Computed values

1. AuKBr3 [C2/m]: PBEsol (remark: without LO-TO splitting) highest-frequency Γ mode without LO–TO splitting 239 cm-1
2. LaY5Al4 [P4/mmm]: MACE-MPA-0 (machine-learned potential) (remark: without LO-TO splitting) highest-frequency Γ mode without LO–TO splitting 228 cm-1
3. Ga3ZnCa [I-4m2]: PBEsol (remark: without LO-TO splitting) highest-frequency Γ mode without LO–TO splitting 248 cm-1
4. Ga5Co6Fe [Cmmm]: PBEsol (remark: without LO-TO splitting) highest-frequency Γ mode without LO–TO splitting 284 cm-1